{"formula": "Co2Pt5NiSi8", "sg": "Cm", "case": "-1% uniaxial strain along [100]", "xc": "MACE-MPA-0 (machine-learned potential)", "energy difference ΔE with respect to the unstrained lattice [meV/atom]": 0.703, "uniaxial tensile stress (negative in compression) [GPa]": -1.594}
{"formula": "In2GaSb3", "sg": "I-4m2", "case": "+2% (001) biaxial strain", "xc": "PBE", "energy difference ΔE with respect to the unstrained lattice [meV/atom]": 4.583, "⟨σ∥⟩ (tension positive) [GPa]": 1.073}
{"formula": "TaSnSe4", "sg": "P2/m", "case": "+4.5% uniaxial strain along [001]", "xc": "LDA", "remark": "doubtful: it includes the strain energy of another functional's geometry", "energy difference ΔE with respect to the unstrained lattice [meV/atom]": 15.87}
{"formula": "double perovskite Cs2AgInF6", "sg": "Fm-3m", "case": "-1.5% uniaxial strain along [001]", "xc": "PBEsol", "energy difference ΔE with respect to the unstrained lattice [meV/atom]": 1.099, "uniaxial tensile stress (negative in compression) [GPa]": -0.674}
{"formula": "Ta5Cr3Al2C6", "sg": "P3m1", "case": "+1.5% (0001) biaxial strain", "xc": "PET-OMat-S (machine-learned potential)", "energy difference ΔE with respect to the unstrained lattice [meV/atom]": 6.192, "⟨σ∥⟩ (tension positive) [GPa]": 5.555}
{"formula": "MgVAsO6", "sg": "Cm", "case": "+1.5% uniaxial strain along [001], other dimensions held", "xc": "PBEsol", "energy difference ΔE with respect to the unstrained lattice [meV/atom]": 0.772, "uniaxial tensile stress (negative in compression) [GPa]": 1.769}
{"formula": "Sr2HfSnO6", "sg": "I4/m", "case": "+3% biaxial strain in the (001) plane, other dimensions held", "xc": "PBEsol", "energy difference ΔE with respect to the unstrained lattice [meV/atom]": 23.91, "⟨σ∥⟩ (tension positive) [GPa]": 9.256}
{"formula": "YNbO4", "sg": "P2/c", "case": "+0.75% biaxial strain in the (010) plane", "xc": "PET-OMat-S+D3(BJ) (machine-learned potential)", "energy difference ΔE with respect to the unstrained lattice [meV/atom]": 1.342, "⟨σ∥⟩ (tension positive) [GPa]": 2.282}
{"formula": "AgCu2Au", "sg": "P3m1", "case": "+1.2% (10-10) biaxial strain", "xc": "EAM (force field)", "energy difference ΔE with respect to the unstrained lattice [meV/atom]": 1.851, "⟨σ∥⟩ (tension positive) [GPa]": 1.666}
{"formula": "Nb8Ni2SnSi", "sg": "P422", "case": "+2.25% (110) biaxial strain", "xc": "PET-MAD-S 1.6 (machine-learned potential)", "energy difference ΔE with respect to the unstrained lattice [meV/atom]": 13.90, "⟨σ∥⟩ (tension positive) [GPa]": 5.694}
{"formula": "Li2TiF6", "sg": "P42/mnm", "case": "-4.5% (001) biaxial strain", "xc": "PET-MAD-S 1.6 (machine-learned potential)", "energy difference ΔE with respect to the unstrained lattice [meV/atom]": 18.33, "⟨σ∥⟩ (tension positive) [GPa]": -6.673}
{"formula": "PtPdNi2Ge4", "sg": "Pm", "case": "(001) plane strained biaxially by +2%, remaining dimensions unchanged", "xc": "PBEsol", "energy difference ΔE with respect to the unstrained lattice [meV/atom]": 11.80, "⟨σ∥⟩ (tension positive) [GPa]": 6.230}
{"formula": "Mg3ZnSi2O8", "sg": "R-3m", "case": "+1.6% (0001) biaxial strain", "xc": "rigid-ion Morse (force field)", "energy difference ΔE with respect to the unstrained lattice [meV/atom]": 5.446, "⟨σ∥⟩ (tension positive) [GPa]": 5.509}
{"formula": "Ga2PAs", "sg": "Pmn21", "case": "+1% biaxial strain in the (001) plane", "xc": "PBEsol", "energy difference ΔE with respect to the unstrained lattice [meV/atom]": 1.573, "⟨σ∥⟩ (tension positive) [GPa]": 1.218}
{"formula": "wurtzite ZnTe", "case": "+1% (0001) biaxial strain", "xc": "MACE-MPA-0+D3(BJ) (machine-learned potential)", "energy difference ΔE with respect to the unstrained lattice [meV/atom]": 1.831, "⟨σ∥⟩ (tension positive) [GPa]": 1.010}
{"formula": "CoPd2Au2Cu", "sg": "Pm", "case": "+2% (001) biaxial strain", "xc": "EAM (force field)", "energy difference ΔE with respect to the unstrained lattice [meV/atom]": 8.438, "⟨σ∥⟩ (tension positive) [GPa]": 4.395}
{"formula": "GeSi3O8", "sg": "P2/m", "case": "+1% strain applied along the [100] axis", "xc": "PBEsol", "energy difference ΔE with respect to the unstrained lattice [meV/atom]": 0.628, "uniaxial tensile stress (negative in compression) [GPa]": 2.743}
{"formula": "wurtzite SiGe", "case": "-0.8% (0001) biaxial strain", "xc": "PBEsol", "energy difference ΔE with respect to the unstrained lattice [meV/atom]": 1.830, "⟨σ∥⟩ (tension positive) [GPa]": -1.688}
{"formula": "Al2PAs", "sg": "R3m", "case": "+2.4% biaxial strain in the (0001) plane", "xc": "WC", "energy difference ΔE with respect to the unstrained lattice [meV/atom]": 12.86, "⟨σ∥⟩ (tension positive) [GPa]": 3.839}
{"formula": "quartz-type GaAsO4", "case": "(11-20) plane strained biaxially by +3%, remaining dimensions unchanged", "xc": "PBE", "energy difference ΔE with respect to the unstrained lattice [meV/atom]": 6.086, "⟨σ∥⟩ (tension positive) [GPa]": 2.446}
{"formula": "In2GaAlO6", "sg": "Cm", "case": "+3% (001) biaxial strain", "xc": "SevenNet-0 (machine-learned potential)", "energy difference ΔE with respect to the unstrained lattice [meV/atom]": 13.01, "⟨σ∥⟩ (tension positive) [GPa]": 5.877}
{"formula": "CaMg2Sb2", "sg": "P-3m1", "case": "+0.5% strain applied along the [11-20] axis", "xc": "PBE", "energy difference ΔE with respect to the unstrained lattice [meV/atom]": 0.143, "uniaxial tensile stress (negative in compression) [GPa]": 0.324}
{"formula": "Mg2Zn3O5", "sg": "Cm", "case": "-0.5% (001) biaxial strain", "xc": "r2SCAN", "energy difference ΔE with respect to the unstrained lattice [meV/atom]": 0.275, "⟨σ∥⟩ (tension positive) [GPa]": -0.710}
{"formula": "Mg2SnSiAs4", "sg": "I-4", "case": "-1% (110) biaxial strain", "xc": "PBE", "remark": "doubtful: it includes the strain energy of another functional's geometry", "energy difference ΔE with respect to the unstrained lattice [meV/atom]": 6.842}